Computed values

According to DFT-PBEsol, a (010)-oriented Co₂La₃Ge₄ surface (C2/m) (8.3 Å thick film) has an average nearest-neighbor distance of 2.492 angstrom, a height difference between the highest and lowest nuclei in the film of 6.539 angstrom and a smallest interatomic separation of 2.281 angstrom. According to r²SCAN+rVV10, Al₄CO₄ (Cmc2₁) has a theoretical maximum gap around the Fermi energy of 4.258 eV and a theoretical energy gap between occupied and unoccupied states of 4.258 eV. According to r²SCAN+rVV10, R-phase FeBiO₃ has a largest local magnetic moment (spin contribution) of 3.874 Bohr magnetons. In experiments on it, the ordered moment is 3.75 μB (R3c, for Fe). According to hybrid DFT (HSE06), a (110)-oriented AlRu₄Nb₃ surface (P4/mmm) (6.5 Å thick film) has an electron work function of 4.60 eV. At the AM05 level, the (110) surface of Au5Cu (P4/mmm) (4.0 Å film) shows a N(E) within ~0.2 eV of EF of 0.342 states/eV per atom. At the DFT (r2SCAN) level, Ag substituting for In in MgLaZnIn2 (I-4m2) (1 in 10) shows an a-axis lattice constant of 4.526 angstrom, a lattice constant c of 11.98 angstrom, a mean dopant–neighbour distance over the 5 closest atoms of 2.667 angstrom and a lattice volume change on a per-atom basis of -0.873 %. At the hybrid DFT (HSE06) level, a (001) film of ScZr2Fe (about 8 Å thick (on the ordered crystal's own axes), with Co for the outermost Fe) (remark: doubtful) shows an electron work function of 3.75 eV. According to HSEsol, substitutional magnesium (14-fold site) in A15 Cr (1 in every 32 substituted) has a N(E) within ~0.4 eV of EF of 0.468 states/eV per atom.